DFT results

Crystal & Space group & System & Functional & Square root of the one-axis MSD of tellurium atoms at 298 K from vdW-corrected r²SCAN [Å] \\
\hline
Rh3Te4 & C2/m & element: Te & r2SCAN+rVV10, harmonic & 0.074 \\
Chevrel-phase Mo3Te4 & - & element: Te & r2SCAN+rVV10, harmonic & 0.103 \\